| compound | symmetry | case | functional | remark | magnetic moment [μB/atom] |
|---|---|---|---|---|---|
| gamma-dinickel orthosilicate | - | +2.4% (111) biaxial strain, out-of-plane dimension fixed | DFT (PBEsol) | - | 0.57 |
| Mn2Co4HgGe | R-3m | - | DFT-LDA | - | 1.04 |
| VSi5C6 | P3m1 | spins alternating (0001) planes | DFT-LDA | - | 0.00 |
| K3Na3MnO4 | P63mc | - | r2SCAN meta-GGA | - | 0.00 |
| TaRuO₄ | P2₁/c, No. 14 | - | vdW-DF-cx | - | 0.14 |
| RuV2NbO8 | C2/m | - | vdW-DF-C09 | - | 0.05 |
| FePt₃Ni₂ | P2/m, No. 10 | +0.8% isotropic strain within the (001) plane | DFT (PBEsol) | - | 0.87 |
| NaLiCr2F8 | Immm | +2.4% biaxial strain in the (100) plane | DFT (PBEsol) | - | 0.50 |
| K₂VGe₃O₉ | P6₃/m, No. 176 | - | r2SCAN meta-GGA | - | 0.00 |
| Sr₂CaCr₂O₇ | Cmcm, No. 63 | - | PBE+U | - | 0.00 |
| copper cobaltite spinel | - | +1.6% isotropic strain within the (001) plane | DFT-LDA | - | 0.13 |
| FeAl | Pm-3m | - | DFT (PBE) | - | 0.39 |
| FeO | P42/mmc | - | PBE+U | not the ground state | 2.00 |
| MnFe₂Pt | Pmm2, No. 25 | +2% isotropic strain within the (100) plane | DFT (PBE) | - | 2.33 |
| WMo2ReS8 | P3m1 | -0.5% biaxial strain in the (0001) plane | DFT (PBE) | - | 0.00 |
| Cs2CoZn2O4 | C2/c | - | PBE+U | - | 0.00 |
| copper(I) gallium oxide | P3m1, No. 156 | - | LDA+U | - | 0.04 |
| FePtNi | P3m1, No. 156 | -1.5% isotropic strain within the (0001) plane | WC | - | 1.23 |
| cubic perovskite KMnF3 | Pm-3m | spins alternating (001) planes | DFT (PBE) | - | 0.00 |
| CrBr2 | P42/mnm | - | DFT-LDA | - | 1.33 |
| RbCoGaF₆ | Imma, No. 74 | - | r2SCAN meta-GGA | - | 0.00 |
| MnAlO₃ | P1̄, No. 2 | - | DFT (PBE) | - | 0.00 |
| RbAg₇Co₂O₆ | C2/m, No. 12 | - | PBE+U | - | 0.00 |
| Hg₂CrO₄ | I4/mmm, No. 139 | - | r2SCAN meta-GGA | - | 0.21 |